r2SCAN predicts that the 193Ir Mössbauer spectrum of V4Ir5Zn (P4/mmm) has a mean isomer shift against Ir metal of 1.03 mm/s.
r2SCAN gives 193Ir Mössbauer spectroscopy of La<sub>2</sub>Ir<sub>4</sub>ZnSb<sub>3</sub> (P-4m2) a mean isomer shift against Ir metal of -0.55 mm/s.
r2SCAN predicts that 193Ir Mössbauer spectroscopy of LaIr<sub>2</sub>SnSb (P4/nmm) has a mean isomer shift against Ir metal of -0.35 mm/s.
r2SCAN gives 193Ir Mössbauer spectroscopy of La<sub>2</sub>RhIr<sub>3</sub>Ga<sub>4</sub> (P-4m2) a mean isomer shift against Ir metal of 0.76 mm/s.
r2SCAN predicts that the 193Ir Mössbauer spectrum of V4Fe4Ir5 (I4/m) has a mean isomer shift against Ir metal of 1.14 mm/s.
r2SCAN predicts that 193Ir Mössbauer spectroscopy of Ir<sub>3</sub>Zn (C2/m) has a mean isomer shift against Ir metal of -0.04 mm/s.
r2SCAN gives the 193Ir Mössbauer spectrum of Ti4Ir5In (P4/mmm) a mean isomer shift against Ir metal of 0.93 mm/s.
r2SCAN gives 193Ir Mössbauer spectroscopy of Nb<sub>4</sub>RuIr<sub>3</sub> (Pmmm) a mean isomer shift against Ir metal of 1.25 mm/s.
r2SCAN predicts that 193Ir Mössbauer spectroscopy of LaIr<sub>4</sub>Ga<sub>6</sub> (P-6m2) has a mean isomer shift against Ir metal of 0.52 mm/s.
r2SCAN predicts that 193Ir Mössbauer spectroscopy of Hf<sub>2</sub>CoIrBi<sub>2</sub> (Pm) has a mean isomer shift against Ir metal of 0.49 mm/s.
r2SCAN predicts that 193Ir Mössbauer spectroscopy of Nb<sub>2</sub>RuIr<sub>5</sub> (Pbam) has a mean isomer shift against Ir metal of 0.73 mm/s.
r2SCAN gives 193Ir Mössbauer spectroscopy of Ca<sub>2</sub>Ir<sub>3</sub>PdSi<sub>4</sub> (P-4m2) a mean isomer shift against Ir metal of 1.06 mm/s.
r2SCAN predicts that the 193Ir Mössbauer spectrum of MnNi2Ir6 (P-1) has a mean isomer shift against Ir metal of 0.49 mm/s.
r2SCAN gives 193Ir Mössbauer spectroscopy of Ba<sub>2</sub>RuIr<sub>3</sub>O<sub>12</sub> (Cm) a mean isomer shift against Ir metal of 0.00 mm/s.
r2SCAN predicts that 193Ir Mössbauer spectroscopy of Cr<sub>3</sub>RuIr<sub>4</sub> (Pmma) has a mean isomer shift against Ir metal of 1.04 mm/s.
r2SCAN gives 193Ir Mössbauer spectroscopy of Sc<sub>2</sub>Ir<sub>2</sub>GaAl<sub>3</sub> (Cm) a mean isomer shift against Ir metal of 1.23 mm/s.
r2SCAN gives 193Ir Mössbauer spectroscopy of Zr<sub>2</sub>Ir<sub>3</sub>Si<sub>5</sub> (Ibam) a mean isomer shift against Ir metal of 0.64 mm/s.
r2SCAN gives 193Ir Mössbauer spectroscopy of Zr<sub>2</sub>CrNiIr<sub>2</sub>Al<sub>2</sub> (P-4m2) a mean isomer shift against Ir metal of 0.88 mm/s.
r2SCAN predicts that the 193Ir Mössbauer spectrum of Ti2VIr3 (Pmmm) has a mean isomer shift against Ir metal of 1.27 mm/s.
r2SCAN predicts that the 193Ir Mössbauer spectrum of TiNb2Ir3 (Cmmm) has a mean isomer shift against Ir metal of 1.18 mm/s.
r2SCAN gives 193Ir Mössbauer spectroscopy of Y<sub>4</sub>Ir<sub>3</sub>Ge (Pmm2) a mean isomer shift against Ir metal of 1.80 mm/s.
r2SCAN gives 193Ir Mössbauer spectroscopy of La<sub>2</sub>NiIr<sub>3</sub>Ga<sub>4</sub> (P-4m2) a mean isomer shift against Ir metal of 0.92 mm/s.
r2SCAN gives 193Ir Mössbauer spectroscopy of La<sub>3</sub>Ir<sub>3</sub>Si<sub>2</sub> (Pnma) a mean isomer shift against Ir metal of 1.31 mm/s.
r2SCAN gives 193Ir Mössbauer spectroscopy of Sc<sub>2</sub>HfIr<sub>5</sub>B<sub>2</sub> (P4/mbm) a mean isomer shift against Ir metal of 0.29 mm/s.